DFT results

compound; system; theory; remark; Cu 2p3/2 core-level binding energy (CLBE, Fermi-level reference, aligned to one measured peak) [eV]; copper 2p3/2 core-electron binding energy shift (ΔCEBE) from the same level in the substrate [eV]
bare Cu(111); "surface Cu atom (bonded to 9 Cu, and to Si of the adsorbate; level with the adsorbate-free surface's top heavy atom) beside intact adsorbed SiF3, coverage 1.14 per nm²"; PBEsol ΔSCF on r2SCAN+rVV10 geometries; its lab check passed, but had no case like this; 933.23; 0.42